| compound | symmetry | case | theory | result |
|---|---|---|---|---|
| Al₂AgCo | P4/mmm, tetragonal | neutral V_Ag center, 32-site supercell | GGA-PBEsol | electronic DOS in a window of about ±0.4 eV centered on the Fermi energy 0.391 states/eV per atom; spin polarization P close to the Fermi level 7.79 %; total spin magnetic moment of the cell 3.982 μ_B; max. atomic spin moment m_s 0.536 μ_B |
| ReMo3S5Se3 | Pm | - | r²SCAN+rVV10 | electronic DOS in a window of about ±0.4 eV centered on the Fermi energy 0.246 states/eV per atom |